## hcp Ru(0001) with a flat, clean surface, primitive surface cell
LAK + Boltzmann transport results
remark: the same calculation in r2SCAN missed its lab check
surface diffuseness 1 − p (0 = fully specular): 0.035
surface-scattering contribution to the resistivity–thickness product per surface, thick-film limit: 0.25 μΩ cm nm
diffuse scattering fraction 1 - p before relaxation (0 for specular scattering): 0.037
(ρ − ρ_bulk)·d per surface of a thick film in the fully diffuse limit: 7.17 μΩ cm nm

## clean, atomically flat fcc Ir(111), 102 Å² surface cell
r2SCAN + Boltzmann transport results
remark: this method missed its lab check
surface diffuseness 1 − p (0 = fully specular): 0.506
surface-scattering contribution to the resistivity–thickness product per surface, thick-film limit: 2.97 μΩ cm nm
diffuse scattering fraction 1 - p before relaxation (0 for specular scattering): 0.505
(ρ − ρ_bulk)·d per surface of a thick film in the fully diffuse limit: 5.86 μΩ cm nm

## Al-terminated CsCl-type NiAl(210) with a flat, clean surface, primitive surface cell
PBEsol + Boltzmann transport results
remark: the same calculation in r2SCAN missed its lab check on pure metals
surface diffuseness 1 − p (0 = fully specular): 0.807
dρ/d(1/t) per surface in the thick-film limit, averaged over transport directions: 10.51 μΩ cm nm
surface-scattering contribution to the resistivity–thickness product per surface, thick-film limit, current along [001]: 7.86 μΩ cm nm
surface-scattering contribution to the resistivity–thickness product per surface, thick-film limit, current along [1-20]: 13.17 μΩ cm nm
diffuse scattering fraction 1 - p before relaxation (0 for specular scattering): 0.812
(ρ − ρ_bulk)·d per surface of a thick film in the fully diffuse limit: 13.03 μΩ cm nm

## bcc W(100) slab with one C adsorbate atom per surface supercell, 161 Å² surface cell
PBEsol+SOC + Boltzmann transport results
remark: the same calculation in r2SCAN missed its lab check; the bare face reconstructs in this cell
surface diffuseness 1 − p (0 = fully specular): 0.634
surface-scattering contribution to the resistivity–thickness product per surface, thick-film limit: 12.81 μΩ cm nm
diffuse scattering cross section per defect: 33.8 Å²
ρt (defective) − ρt (clean), scaled to an areal defect density of 1 nm⁻²: 6.83 μΩ cm nm

## P21/m AuAl(010) roughened by 0.5 monolayer of its own atoms on random lattice sites, mean of 2 samples, 160 Å² surface cell, cell with β = 92°
r2SCAN + Boltzmann transport results
remark: this method missed its lab check on pure metals; a wider cell would probably scatter more
surface diffuseness 1 − p (0 = fully specular): 0.713
dρ/d(1/t) per surface in the thick-film limit, averaged over transport directions: 14.60 μΩ cm nm
surface-scattering contribution to the resistivity–thickness product per surface, thick-film limit, current along [100]: 18.66 μΩ cm nm
added resistivity times thickness per surface of a thick film (current perpendicular to [100]): 10.55 μΩ cm nm

## fcc Cu(110) roughened by a two-layer-high mound of about one monolayer of its own atoms, 108 Å² surface cell
PBEsol + Boltzmann transport results
remark: the same calculation in r2SCAN missed its lab check
surface diffuseness 1 − p (0 = fully specular): 0.508
dρ/d(1/t) per surface in the thick-film limit, averaged over transport directions: 6.65 μΩ cm nm
surface-scattering contribution to the resistivity–thickness product per surface, thick-film limit, current along [1-10]: 4.66 μΩ cm nm
surface-scattering contribution to the resistivity–thickness product per surface, thick-film limit, current along [001]: 8.64 μΩ cm nm

## I4/mmm Pt2Si(112) roughened by 0.5 monolayer of its own atoms on random lattice sites, mean of 2 samples, 137 Å² surface cell
PBEsol+SOC + Boltzmann transport results
remark: the same calculation in r2SCAN missed its lab check on pure metals
surface diffuseness 1 − p (0 = fully specular): 0.895
dρ/d(1/t) per surface in the thick-film limit, averaged over transport directions: 27.87 μΩ cm nm
surface-scattering contribution to the resistivity–thickness product per surface, thick-film limit, current along [11-1]: 25.56 μΩ cm nm
surface-scattering contribution to the resistivity–thickness product per surface, thick-film limit, current along [1-10]: 30.23 μΩ cm nm

## fcc Rh(100) dosed at random with O to 14.7 atoms/nm² and then annealed, mean of 2 samples, 116 Å² surface cell
r2SCAN + Boltzmann transport results
remark: this method missed its lab check
surface diffuseness 1 − p (0 = fully specular): 0.612
surface-scattering contribution to the resistivity–thickness product per surface, thick-film limit: 4.07 μΩ cm nm